Simulation summary

corundum-type dicobalt trioxide; DFT (PBE); volumetric mass density 6.358 g/cm³; avg. NN distance r_NN 1.900 Å; lattice constant a 4.801 Å; unit-cell parameter c 13.02 Å; average nearest-neighbor distance around Co (CN = 6) 1.918 Å [experimental value: Co2O3 (phase not stated): density = 5.18 g/cm³ (288 to 298 K)]
spinel trisilicon tetranitride; DFT (PBE); volumetric mass density 3.943 g/cm³; avg. NN distance r_NN 1.817 Å; lattice constant a 7.789 Å; average nearest-neighbor distance around Si (CN = 4) 1.856 Å [experimental value: density = 4.012 g/cm³ (γ (cubic spinel), polycrystal), a = 7.738 Å (γ, spinel)]
K₃SO₂ (P3); DFT (PBE); volumetric mass density 2.164 g/cm³; avg. NN distance r_NN 2.177 Å; lattice constant a 7.746 Å; unit-cell parameter c 5.355 Å; average S nearest-neighbor distance 1.702 Å; average O nearest-neighbor distance 1.625 Å
SnCaRb₂Cl₅Br (Amm2); DFT (PBEsol); volumetric mass density 2.961 g/cm³; avg. NN distance r_NN 2.847 Å; lattice constant a 5.398 Å; unit-cell parameter b 10.85 Å; unit-cell parameter c 11.24 Å; average nearest-neighbor distance around Ca (CN = 6) 2.711 Å
Hg₄TeSO₈ (P2); r²SCAN+D3(BJ); volumetric mass density 7.246 g/cm³; avg. NN distance r_NN 1.817 Å; lattice constant a 6.419 Å; unit-cell parameter b 4.566 Å; unit-cell parameter c 8.526 Å; ∠(a, c) of the conventional cell 91.65 deg
TiTa₃Ge₂Si₆ (C2); DFT (PBE); volumetric mass density 8.341 g/cm³; avg. NN distance r_NN 2.574 Å; lattice constant a 8.741 Å; unit-cell parameter b 8.490 Å; unit-cell parameter c 4.853 Å; ∠(a, c) of the conventional cell 90.04 deg
MnCoFe5Ni (P4/mmm); DFT (PBE); volumetric mass density 8.093 g/cm³; lattice constant a 4.029 Å; unit-cell parameter c 5.711 Å; average nearest-neighbor distance around Ni (CN = 12) 2.598 Å; average nearest-neighbor distance around Fe (CN = 12) 2.595 Å
α-quartz SiO2 (P3121); DFT (PBE); volumetric mass density 2.487 g/cm³; avg. NN distance r_NN 1.626 Å; lattice constant a 5.021 Å; unit-cell parameter c 5.510 Å; average nearest-neighbor distance around Si (CN = 4) 1.628 Å [experimental value: density = 2.65 g/cm³ (α-quartz (low quartz)), a = 4.913, c = 5.405 Å (quartz, 298 K)]
In₇AlTe₂Se₃S₃ (P3m1); PBE+D3(BJ); volumetric mass density 5.132 g/cm³; avg. NN distance r_NN 2.633 Å; lattice constant a 4.005 Å; unit-cell parameter c 33.05 Å; average nearest-neighbor distance around In (CN = 4) 2.695 Å; average nearest-neighbor distance around Al (CN = 4) 2.501 Å
RbAlHf2S5O (Amm2); DFT (PBE); volumetric mass density 4.617 g/cm³; avg. NN distance r_NN 2.313 Å; lattice constant a 4.954 Å; unit-cell parameter b 9.157 Å; unit-cell parameter c 10.24 Å; average O nearest-neighbor distance 1.843 Å
Ta₂W₂SeSTe₆ (Pm); DFT (PBEsol); volumetric mass density 9.253 g/cm³; avg. NN distance r_NN 2.670 Å; lattice constant a 6.256 Å; unit-cell parameter b 3.361 Å; unit-cell parameter c 13.72 Å; ∠(a, c) of the conventional cell 92.35 deg
ordered PbTe₀.₂₅S₀.₇₅ (Pm3̄m); DFT (PBEsol); volumetric mass density 7.886 g/cm³; avg. NN distance r_NN 3.026 Å; lattice constant a 6.052 Å; average nearest-neighbor distance around S (CN = 6) 3.026 Å; average nearest-neighbor distance around Te (CN = 6) 3.026 Å
Ta₂PdS₄Te₂ (Cm); PBE+D3(BJ); volumetric mass density 7.512 g/cm³; avg. NN distance r_NN 2.488 Å; lattice constant a 12.43 Å; unit-cell parameter b 3.262 Å; unit-cell parameter c 10.56 Å; ∠(a, c) of the conventional cell 118.4 deg
ordered ZnSe₀.₇₅S₀.₂₅ (Pm3̄m); DFT (r2SCAN); volumetric mass density 6.064 g/cm³; avg. NN distance r_NN 2.628 Å; lattice constant a 5.257 Å; average nearest-neighbor distance around Zn (CN = 6) 2.628 Å
MnP-type nickel monosilicide; DFT (PBE); volumetric mass density 5.896 g/cm³; avg. NN distance r_NN 2.286 Å; smallest interatomic separation 2.286 Å [experimental value: density = 5.93 g/cm³]
GaAlInSc₂N₅ (Cm); DFT (PBE); volumetric mass density 5.612 g/cm³; avg. NN distance r_NN 2.106 Å; lattice constant a 10.28 Å; unit-cell parameter b 3.112 Å; unit-cell parameter c 7.729 Å; ∠(a, c) of the conventional cell 117.3 deg
ordered KBr₀.₇₅Cl₀.₂₅ (Im3̄m); DFT (PBEsol); volumetric mass density 3.072 g/cm³; avg. NN distance r_NN 3.358 Å; lattice constant a 7.756 Å; average nearest-neighbor distance around Cl (CN = 8) 3.358 Å; average nearest-neighbor distance around Br (CN = 8) 3.358 Å
Ti2TaNbO8 (Immm); DFT (PBE); volumetric mass density 6.034 g/cm³; avg. NN distance r_NN 2.010 Å; lattice constant a 6.032 Å; unit-cell parameter b 6.672 Å; unit-cell parameter c 6.804 Å; average nearest-neighbor distance around Nb (CN = 6) 2.042 Å
Ag2In2Se3S (C2); DFT (PBE); volumetric mass density 5.306 g/cm³; avg. NN distance r_NN 2.575 Å; lattice constant a 13.35 Å; unit-cell parameter b 6.149 Å; unit-cell parameter c 6.099 Å; ∠(a, c) of the conventional cell 116.7 deg
Zr4C3N (Pm-3m); DFT (PBE); volumetric mass density 6.724 g/cm³; avg. NN distance r_NN 2.340 Å; lattice constant a 4.679 Å; average nearest-neighbor distance around N (CN = 6) 2.340 Å; average nearest-neighbor distance around C (CN = 6) 2.340 Å
LuYLa₂O₆ (Cm); DFT (PBE); volumetric mass density 7.135 g/cm³; avg. NN distance r_NN 2.267 Å; lattice constant a 13.59 Å; unit-cell parameter b 3.764 Å; unit-cell parameter c 6.606 Å; ∠(a, c) of the conventional cell 118.6 deg
Sn₂Zn₃MgGe₂N₈ (P1); DFT (PBE); volumetric mass density 5.746 g/cm³; avg. NN distance r_NN 1.971 Å; lattice constant a 5.401 Å; unit-cell parameter b 5.710 Å; unit-cell parameter c 6.701 Å; average nearest-neighbor distance around Zn (CN = 4) 2.088 Å
Al₃Ga₂InP₆ (P31m); DFT (PBEsol); volumetric mass density 3.422 g/cm³; avg. NN distance r_NN 2.374 Å; lattice constant a 6.752 Å; unit-cell parameter c 6.403 Å; average nearest-neighbor distance around In (CN = 4) 2.530 Å; average nearest-neighbor distance around Ga (CN = 4) 2.350 Å
NbTaNa₂O₆ (R3); DFT (PBEsol); volumetric mass density 5.811 g/cm³; avg. NN distance r_NN 2.014 Å; lattice constant a 5.489 Å; unit-cell parameter c 13.66 Å; average nearest-neighbor distance around Na (CN = 6) 2.496 Å